Calculations on aminobenzene on an otherwise adsorbate-free Cu(110) facet (molecularly adsorbed at 0.93 per nm²) with r2SCAN+rVV10 (remark: this method missed its lab check) yield a binding energy to the surface (negative if bound) of -1.69 eV.
With r2SCAN+rVV10, we obtain for one triplet O2 molecule in SnO₂ with an amorphous structure (at one cell's bottleneck, in a ring of 5 Sn and 5 O atoms, centred 1.43 Å from the nearest atom of the undisturbed glass, closest contact O to O 2.15 Å) (remark: a learned potential made the glass; the search can miss sites where the gas takes an electron or reacts) a hop distance over the barrier of 2.6 Å, a net displacement of the most displaced host atom in the barrier-crossing event of 1.0 Å, an E_m of that single hop from its higher-energy site (coarser settings) of 0.03 eV and a single-jump E_a from the more stable side (coarser settings) of 1.73 eV.
With HISS, we obtain for V_In near the Al₂O₃/In₀.₅Ga₀.₅As(001) interface (As-terminated In₀.₅Ga₀.₅As) (interface 2 (lower, As-terminated In₀.₅Ga₀.₅As (001) vs Al₂O₃), 8.4 Å into In₀.₅Ga₀.₅As, site with 4 As bonds) (remark: one site in one model; a metastable level in HSE06; a broken-symmetry spin state; the same calculation in HSE06 missed its lab check) an ε(-1/-2) − E_VBM, In₀.₅Ga₀.₅As of 0.54 eV.
Calculations on Ru(101̄0) slab, initially bare, with Br surface coverage of 4.4 atoms per square nanometre (in-plane supercell area: 0.92 nm2) with r2SCAN+rVV10 (remark: r2SCAN+rVV10's magnetism here may be an artefact) yield a mean QTAIM (Bader) atomic charge in the starting surface, surface Ru subsequently bonded to 1 added Br of -0.04 e, a mean net atomic charge (Bader) after modification, surface Ru with 1 added Br neighbours of 0.09 e, an avg. Ru-Ru back bond length, surface before modification, intact bonds, surface Ru with 1 added Br of 2.627 Å and a mean d(Ru–Ru) of intact back bonds, post-modification, surface Ru with 1 added Br of 2.643 Å.